{"formula": "ZnTe", "sg": "No. 181", "case": "+0.75% [0001] uniaxial strain", "xc": "WC", "strain energy Es [meV per atom]": 0.293, "stress along the uniaxial loading direction (positive for tension) [GPa]": 0.513}
{"formula": "antiperovskite Ca3SnO", "case": "-4.5% strain along [111], no Poisson relaxation", "xc": "PBEsol", "strain energy Es [meV per atom]": 19.89, "stress along the uniaxial loading direction (positive for tension) [GPa]": -6.655}
{"formula": "BaTa2O6", "sg": "No. 162", "case": "(0001) biaxial strain, ε = +0.8%", "xc": "r2SCAN", "strain energy Es [meV per atom]": 1.678, "average in-plane stress (tensile positive) [GPa]": 2.324}
{"formula": "YLuV2Se8", "sg": "No. 82", "case": "(001) biaxial strain, ε = +1.5%", "xc": "r2SCAN", "strain energy Es [meV per atom]": 3.315, "average in-plane stress (tensile positive) [GPa]": 1.417}
{"formula": "Li3Cl2At", "sg": "No. 44", "case": "(001) biaxial strain, ε = +2.4%", "xc": "PBEsol", "strain energy Es [meV per atom]": 0.677, "average in-plane stress (tensile positive) [GPa]": 0.159}
{"formula": "Fr2NbSeCl5", "sg": "No. 107", "case": "-3% [001] uniaxial strain", "xc": "r2SCAN", "strain energy Es [meV per atom]": 1.084, "stress along the uniaxial loading direction (positive for tension) [GPa]": -0.322}
{"formula": "Al2NP", "sg": "No. 156", "case": "under biaxial strain of +1.6% in the (11-20) plane, other dimensions fixed", "xc": "HSEsol", "strain energy Es [meV per atom]": 7.833, "average in-plane stress (tensile positive) [GPa]": 5.124}
{"formula": "PdAu2Sn4", "sg": "R-3m", "case": "+3% uniaxial strain along [0001]", "xc": "PET-MAD-S 1.6 (machine-learned potential)", "strain energy Es [meV per atom]": 5.305, "stress along the uniaxial loading direction (positive for tension) [GPa]": 2.211}
{"formula": "Ba2SrLa3Ca6", "sg": "No. 107", "case": "(110) biaxial strain, ε = +1.5%", "xc": "CHGNet 0.3.0 (machine-learned potential)", "strain energy Es [meV per atom]": 0.820, "average in-plane stress (tensile positive) [GPa]": 0.200}
{"formula": "Cs2K2Mg4SbAs3", "sg": "No. 107", "case": "(001) biaxial strain, ε = -1.5%", "xc": "PBEsol", "strain energy Es [meV per atom]": 2.223, "average in-plane stress (tensile positive) [GPa]": -0.801}
{"formula": "2H-SnS2", "sg": "No. 164", "case": "[11-20], [1-100] shear strain component = +4.5%", "xc": "r2SCAN+rVV10", "strain energy Es [meV per atom]": 7.338, "shear stress component [GPa]": 2.268}
{"formula": "anatase TiO2", "case": "(100) biaxial strain, ε = +2%", "xc": "PBEsol", "strain energy Es [meV per atom]": 7.340, "average in-plane stress (tensile positive) [GPa]": 5.254}
{"formula": "zinc blende CdSe", "case": "under biaxial strain of -3% in the (110) plane, other dimensions fixed", "xc": "LDA", "strain energy Es [meV per atom]": 20.67, "average in-plane stress (tensile positive) [GPa]": -4.255}
{"formula": "chalcopyrite CuInSe2", "sg": "I-42d", "case": "+2.4% biaxial strain in the (110) plane, other dimensions held", "xc": "PBEsol", "strain energy Es [meV per atom]": 11.82, "average in-plane stress (tensile positive) [GPa]": 3.114}
{"formula": "3R-AgInO2", "case": "-1% [11-20] uniaxial strain", "xc": "PET-OMat-S+D3(BJ) (machine-learned potential)", "strain energy Es [meV per atom]": 0.591, "stress along the uniaxial loading direction (positive for tension) [GPa]": -1.280}
{"formula": "Ag2CuSbTe4", "sg": "No. 121", "case": "+2% [100] uniaxial strain", "xc": "HSE06", "strain energy Es [meV per atom]": 1.031, "stress along the uniaxial loading direction (positive for tension) [GPa]": 0.535}
{"formula": "β-cristobalite-type GeO2", "sg": "I-42d", "case": "+3% biaxial strain in the (001) plane", "xc": "r2SCAN", "strain energy Es [meV per atom]": 2.401, "average in-plane stress (tensile positive) [GPa]": 1.065}
{"formula": "2H-YCuO2", "sg": "P63/mmc", "case": "+0.5% biaxial strain in the (0001) plane", "xc": "AM05", "strain energy Es [meV per atom]": 0.455, "average in-plane stress (tensile positive) [GPa]": 0.946}
{"formula": "scheelite SrWO4", "case": "-1.6% [110] uniaxial strain", "xc": "r2SCAN", "strain energy Es [meV per atom]": 1.311, "stress along the uniaxial loading direction (positive for tension) [GPa]": -1.790}
{"formula": "HgZn3S2Se2", "sg": "Pm", "case": "+2% uniaxial strain along [100]", "xc": "MACE-MPA-0 (machine-learned potential)", "strain energy Es [meV per atom]": 2.713, "stress along the uniaxial loading direction (positive for tension) [GPa]": 1.846}
{"formula": "BaZnO2", "sg": "No. 152", "case": "-3.6% [0001] uniaxial strain", "xc": "MACE-MPA-0+D3(BJ) (machine-learned potential)", "strain energy Es [meV per atom]": 5.934, "stress along the uniaxial loading direction (positive for tension) [GPa]": -3.098}
{"formula": "Al4N3P", "sg": "No. 6", "case": "(001) biaxial strain, ε = -1.5%", "xc": "LDA", "strain energy Es [meV per atom]": 5.189, "average in-plane stress (tensile positive) [GPa]": -4.616}
{"formula": "PbN3Cl", "sg": "No. 11", "case": "+0.8% [001] uniaxial strain", "xc": "PBEsol", "strain energy Es [meV per atom]": 0.116, "stress along the uniaxial loading direction (positive for tension) [GPa]": 0.260}
{"formula": "CsRbCaCl4", "sg": "No. 107", "case": "(001) biaxial strain, ε = -2.4%", "xc": "MS2", "strain energy Es [meV per atom]": 6.008, "average in-plane stress (tensile positive) [GPa]": -1.285}
{"formula": "Ti2Ag", "sg": "I4/mmm", "case": "-0.5% uniaxial strain along [001]", "xc": "EAM (force field)", "strain energy Es [meV per atom]": 0.069, "stress along the uniaxial loading direction (positive for tension) [GPa]": -0.241}
{"formula": "ZrGeO4", "sg": "No. 65", "case": "under biaxial strain of +1.5% in the (001) plane, other dimensions fixed", "xc": "rigid-ion Morse (force field)", "strain energy Es [meV per atom]": 9.513, "average in-plane stress (tensile positive) [GPa]": 8.854}
{"formula": "GaAl2P3", "sg": "No. 119", "case": "(001) biaxial strain, ε = +1%", "xc": "MS-B86bl", "strain energy Es [meV per atom]": 1.645, "average in-plane stress (tensile positive) [GPa]": 1.297}
{"formula": "Ca2MgPAs", "sg": "No. 36", "case": "(010) biaxial strain, ε = +0.8%", "xc": "LDA", "strain energy Es [meV per atom]": 0.920, "average in-plane stress (tensile positive) [GPa]": 0.831}
{"formula": "HgZn3SeTe3", "sg": "No. 25", "case": "[100], [010] shear strain component = +3.38%", "xc": "r2SCAN+D3(BJ)-ATM", "strain energy Es [meV per atom]": 1.415, "shear stress component [GPa]": 0.477}
{"formula": "Ta3Cr", "sg": "No. 123", "case": "(100) biaxial strain, ε = -1%", "xc": "PET-OMat-S (machine-learned potential)", "strain energy Es [meV per atom]": 2.570, "average in-plane stress (tensile positive) [GPa]": -2.446}
{"formula": "M'-YTaO4", "sg": "No. 13", "case": "under biaxial strain of -1.5% in the (010) plane, other dimensions fixed", "xc": "CHGNet 0.3.0 (machine-learned potential)", "strain energy Es [meV per atom]": 6.499, "average in-plane stress (tensile positive) [GPa]": -5.499}
{"formula": "PtS", "sg": "P42/mmc", "case": "-0.5% uniaxial strain along [100]", "xc": "GFN1-xTB (tight binding)", "strain energy Es [meV per atom]": 0.091, "stress along the uniaxial loading direction (positive for tension) [GPa]": -0.307}